Simulation summary

| compound | system | theory | remark | O 1s binding energy shift in the initial-state approximation, relative to the O mean in the pristine film [eV] | initial-state O 1s core-level binding energy shift relative to the same atom in the defect-free structure [eV] |
|---|---|---|---|---|---|
| amorphous In-Ga-Zn-O (In:Ga:Zn = 3:2:1) | O atom (bonded to 4 In; 3.76 Å from the defect) at an O vacancy with two H 2.1 and 4.1 Å away (charge +2; as one H on metal and a hydroxyl; the missing O was bonded to 1 In and 2 Ga; the metals nearest to the vacant site are Ga at 2.4 Å, In at 2.5 Å, Ga at 2.6 Å, In at 3.2 Å and In at 3.3 Å) | r2SCAN meta-GGA | not checked against measurements; a learned potential made the glass; without the cell's charged background, about 0.2 eV higher per unit of positive charge; with the core hole its sign may differ | -0.17 | 0.38 |
| amorphous In-Ga-Zn-O (In:Ga:Zn = 2:1:3) | O atom (bonded to 1 Ga and 3 Zn; 3.19 Å from the defect) at an O vacancy holding one H (charge +1; as H on metal; the missing O was bonded to 2 In and 1 Ga; nearest metals In at 2.1 Å, In at 2.3 Å, Ga at 2.7 Å, Zn at 3.0 Å and Ga at 3.2 Å) | r2SCAN meta-GGA | not checked against measurements; a learned potential made the glass; includes a lasting rearrangement of the glass; without the cell's charged background, about 0.2 eV higher per unit of positive charge; with the core hole its sign may differ | 0.39 | 0.11 |
| amorphous Ga-Zn oxide (Ga:Zn = 2:1) | O atom (bonded to 3 Ga; 3.95 Å from the defect) at interstitial H (charge -1; as H on metal; nearest metals Ga at 1.7 Å, Zn at 1.8 Å, Ga at 2.2 Å, Zn at 3.0 Å and Ga at 3.1 Å) | r2SCAN meta-GGA | not checked against measurements; a learned potential made the glass; usually not the lowest form at this charge; without the cell's charged background, about 0.2 eV higher per unit of positive charge; with the core hole its sign may differ | 0.98 | -0.10 |
| a-GaZnO (Ga:Zn = 5:1) | O atom (bonded to 3 Ga; 3.98 Å from the defect) at an O vacancy (charge 0; the missing O was bonded to 3 Ga; nearest metals Ga at 1.6 Å, Ga at 1.7 Å, Ga at 2.3 Å, Ga at 3.2 Å and Ga at 3.3 Å) | r2SCAN meta-GGA | not checked against measurements; a learned potential made the glass; includes a lasting rearrangement of the glass; with the core hole its sign may differ | -0.03 | 0.00 |
| amorphous In-Ga-Zn-O (In:Ga:Zn = 2:3:1) | O atom (neighbours In at 2.08 Å (which has 5 O), Ga at 2.11 Å (5 O), In at 2.14 Å (5 O), Zn at 2.14 Å (4 O); 2.79 Å from the defect) at an O vacancy (charge +2; the missing O was bonded to 1 In, 1 Ga and 1 Zn; nearest metals Zn at 2.3 Å, In at 2.4 Å, Ga at 2.6 Å, In at 3.0 Å and In at 3.2 Å) | r2SCAN meta-GGA | not checked against measurements; a learned potential made the glass; includes a lasting rearrangement of the glass; without the cell's charged background, about 0.2 eV higher per unit of positive charge; with the core hole its sign may differ | 0.38 | 0.77 |
| amorphous In-Ga oxide (In:Ga = 2:1) | O atom (bonded to 3 In and 1 Ga; 2.97 Å from the defect) at an O vacancy holding one H (charge +1; as H on metal; the missing O was bonded to 2 In and 1 Ga; nearest metals Ga at 1.9 Å, In at 2.1 Å, In at 2.2 Å, In at 3.4 Å and In at 3.6 Å) | r2SCAN meta-GGA | not checked against measurements; a learned potential made the glass; without the cell's charged background, about 0.2 eV higher per unit of positive charge; with the core hole its sign may differ | 0.74 | 0.17 |
| amorphous In-Ga-Zn-O (In:Ga:Zn = 1:3:2) | O atom (bonded to 1 In, 1 Ga and 2 Zn; 3.18 Å from the defect) at an O vacancy (charge +2; the missing O was bonded to 1 In and 2 Ga; nearest metals Ga at 2.4 Å, In at 2.5 Å, Ga at 2.5 Å, Zn at 2.9 Å and Zn at 3.3 Å) | r2SCAN meta-GGA | not checked against measurements; a learned potential made the glass; without the cell's charged background, about 0.2 eV higher per unit of positive charge; with the core hole its sign may differ | 0.42 | -0.21 |
| amorphous In-Ga-Zn-O (In:Ga:Zn = 5:1:3) | O atom (bonded to 3 In; 3.82 Å from the defect) at interstitial H (charge -1; as a hydroxyl; nearest metals Zn at 2.3 Å, In at 2.6 Å, Ga at 2.8 Å, In at 2.9 Å and Zn at 3.0 Å) | r2SCAN meta-GGA | not checked against measurements; a learned potential made the glass; it may ionize in a larger cell; metals trap two of the electrons, and in HSE06 such forms are almost never as stable as charge +1; without the cell's charged background, about 0.2 eV higher per unit of positive charge; with the core hole its sign may differ | -0.39 | -0.15 |